{"formula": "tetragonal BaAu4Al4", "sg": "P42/nmc, no. 137", "xc": "r²SCAN", "colour CIELAB (L*)": 81, "colour CIELAB (a*)": 3, "colour CIELAB (b*)": 1, "colour CIELAB (C*)": 3}
{"formula": "orthorhombic PdGa2Al", "sg": "Cmcm, no. 63", "xc": "r²SCAN", "colour CIELAB (L*)": 85, "colour CIELAB (a*)": 0.00, "colour CIELAB (b*)": -2, "colour CIELAB (C*)": 2}